Crystal & Symmetry & Case & Theory & Result \\
\hline
Mg2CdCuS4 & R3m & - & DFT (r2SCAN) & electronic density of states near the Fermi level (within about 0.2 eV) 0.597 states/eV per atom \\
CuZn3Te4 & P-43m & - & DFT (LDA) & electronic density of states near the Fermi level (within about 0.2 eV) 0.462 states/eV per atom \\
AuAg2Zn & I4/mmm & on the lattice of AuCu2Zn & DFT (r2SCAN) & electronic density of states near the Fermi level (within about 0.2 eV) 0.234 states/eV per atom; Fermi velocity averaged over the Fermi surface 14.01 10⁵ m/s; intraband plasma frequency ωp (isotropic average) 9.548 eV; in-plane Drude plasma frequency 9.408 eV; c-axis Drude plasma frequency 9.822 eV; (ρλ)_avg over directions 7.710 10⁻¹⁶ Ω m² \\
CoN & F-43m & at 3 GPa & hybrid DFT (HSE06) & electronic density of states near the Fermi level (within about 0.2 eV) 0.584 states/eV per atom; Fermi velocity averaged over the Fermi surface 5.917 10⁵ m/s \\
Ti3Ni2Ag3 & P-62m & - & optPBE-vdW & electronic density of states near the Fermi level (within about 0.2 eV) 0.965 states/eV per atom \\
InAu2Sb & R-3m & uniaxially strained by +1.6% along [1-100] & DFT-PBEsol & electronic density of states near the Fermi level (within about 0.2 eV) 0.436 states/eV per atom; Fermi velocity averaged over the Fermi surface 11.04 10⁵ m/s; energy relative to the unstrained structure 0.569 meV/atom; uniaxial stress σ (positive in tension) 0.437 GPa \\
TiReSeTe3 & P3m1 & at the lattice parameters of TiZrSeTe3 & rVV10 & electronic density of states near the Fermi level (within about 0.2 eV) 0.730 states/eV per atom \\
InSn & P4/mmm & uniaxially strained by -1% along [100] & DFT-PBEsol & electronic density of states near the Fermi level (within about 0.2 eV) 0.492 states/eV per atom; Fermi velocity averaged over the Fermi surface 11.58 10⁵ m/s \\
Ti2GaGe3 & Amm2 & +2.4% (001) biaxial strain, out-of-plane dimension fixed & DFT-PBEsol & electronic density of states near the Fermi level (within about 0.2 eV) 0.348 states/eV per atom; energy relative to the unstrained structure 17.65 meV/atom; mean biaxial stress (tension positive) 7.066 GPa \\
NbSe4 & P4/mcc & - & LDA+SOC & electronic density of states near the Fermi level (within about 0.2 eV) 0.273 states/eV per atom \\
WMoSi2C4 & P3m1 & uniaxially strained by +1% along [0001] & DFT-PBEsol & electronic density of states near the Fermi level (within about 0.2 eV) 0.408 states/eV per atom; energy relative to the unstrained structure 1.492 meV/atom; uniaxial stress σ (positive in tension) 4.142 GPa \\
YScAg2Ge2 & P3m1 & - & SCAN & electronic density of states near the Fermi level (within about 0.2 eV) 0.159 states/eV per atom \\
BaBiSe3 & Imma & - & hybrid DFT (HSE06) & electronic density of states near the Fermi level (within about 0.2 eV) 0.137 states/eV per atom \\
Ba3Sr & P-6m2 & - & DFT (LDA) & electronic density of states near the Fermi level (within about 0.2 eV) 1.435 states/eV per atom \\
Sc2Si & I4/mcm & - & MS0 & electronic density of states near the Fermi level (within about 0.2 eV) 1.368 states/eV per atom \\
TiRh2 & Cmmm & +1% biaxial strain in the (001) plane, other dimensions held & DFT (r2SCAN) & electronic density of states near the Fermi level (within about 0.2 eV) 0.663 states/eV per atom; energy relative to the unstrained structure 4.535 meV/atom; mean biaxial stress (tension positive) 4.892 GPa \\
Sn2SSeTe2 & P3m1 & - & r²SCAN+rVV10 & electronic density of states near the Fermi level (within about 0.2 eV) 0.206 states/eV per atom; GH 14.27 GPa; Young's modulus (Voigt–Reuss–Hill average) 36.92 GPa; single-crystal elastic constant C11 79.42 GPa; single-crystal elastic constant C12 32.24 GPa; single-crystal elastic constant C13 15.77 GPa \\
CdAu5Al & P4/mmm & - & r²SCAN+SOC & electronic density of states near the Fermi level (within about 0.2 eV) 0.286 states/eV per atom \\
CaPd2Ga3 & P6/mmm & - & DFT (r2SCAN) & electronic density of states near the Fermi level (within about 0.2 eV) 0.446 states/eV per atom; intraband plasma frequency ωp (isotropic average) 5.804 eV; in-plane Drude plasma frequency 5.726 eV; c-axis Drude plasma frequency 5.955 eV; (ρλ)_avg over directions 11.16 10⁻¹⁶ Ω m²; resistivity–mean free path product in the basal plane 11.26 10⁻¹⁶ Ω m² \\
Ti3NbC2N2 & P4mm & - & MS1 & electronic density of states near the Fermi level (within about 0.2 eV) 0.365 states/eV per atom \\
B11 TiAg & - & uniaxially strained by +2.4% along [110] & HISS & electronic density of states near the Fermi level (within about 0.2 eV) 0.292 states/eV per atom; Fermi velocity averaged over the Fermi surface 4.477 10⁵ m/s; energy relative to the unstrained structure 1.976 meV/atom; uniaxial stress σ (positive in tension) 1.817 GPa \\
SrAgCuSi2 & I-4m2 & - & DFT (LDA) & electronic density of states near the Fermi level (within about 0.2 eV) 0.306 states/eV per atom \\
epsilon1-Cu3Ge & - & -1.5% [001] uniaxial strain, lateral dimensions fixed & r²SCAN+D3(BJ)-ATM & electronic density of states near the Fermi level (within about 0.2 eV) 0.254 states/eV per atom; energy relative to the unstrained structure 1.738 meV/atom; uniaxial stress σ (positive in tension) -3.234 GPa \\
CuTi2As3 & P-4m2 & at the lattice parameters of CuHf2As3 & WC & electronic density of states near the Fermi level (within about 0.2 eV) 0.596 states/eV per atom \\
BaPdAu2 & R-3m & - & DFT (LDA) & electronic density of states near the Fermi level (within about 0.2 eV) 0.519 states/eV per atom; Fermi velocity averaged over the Fermi surface 5.766 10⁵ m/s \\
Zr2Al & I4/mcm & uniaxially strained by +1.5% along [100] & WC & electronic density of states near the Fermi level (within about 0.2 eV) 1.193 states/eV per atom \\
AgAu2Al & P6_3/mmc & - & HISS+SOC & electronic density of states near the Fermi level (within about 0.2 eV) 0.269 states/eV per atom \\
SrCaPtCu & F-43m & at the lattice parameters of SrCaPtAu & DFT-PBEsol & electronic density of states near the Fermi level (within about 0.2 eV) 0.531 states/eV per atom; Fermi velocity averaged over the Fermi surface 5.934 10⁵ m/s; intraband plasma frequency ωp (isotropic average) 4.980 eV; (ρλ)_avg over directions 13.52 10⁻¹⁶ Ω m² \\
Rb2WOCl5 & I4mm & +0.75% uniaxial strain along [001] & hybrid DFT (HSE06) & electronic density of states near the Fermi level (within about 0.2 eV) 0.427 states/eV per atom \\
Nb2Mo2CN3 & P3m1 & - & optB88-vdW & electronic density of states near the Fermi level (within about 0.2 eV) 0.271 states/eV per atom \\
W2MoGeC4 & P3m1 & - & DFT-PBEsol & electronic density of states near the Fermi level (within about 0.2 eV) 0.499 states/eV per atom \\
ζ′-Au5Sn & - & uniaxially strained by +0.75% along [0001] & WC & electronic density of states near the Fermi level (within about 0.2 eV) 0.279 states/eV per atom \\